| compound | system | functional | remark | modification-induced vacuum level shift, measured against the potential deep inside the slab [eV] |
|---|---|---|---|---|
| Ge(111), with one H on each top Ge atom, after replacing 0.8 H per nm² by Br | 1.25 nm² cell | r2SCAN+rVV10 | this method missed its lab check on level shifts | 0.30 |